| Compound | Space group | System | Theory | Theoretical widest gap near the Fermi level [eV] | Theoretical gap between filled and empty levels [eV] |
|---|---|---|---|---|---|
| Ta4SrO11 | P6_322, #182 | Ag on the Ta site (Ag_Ta) (site 1 of 2), on 1 of 8 sublattice sites | DFT (PBEsol) | 2.542 | 0.840 |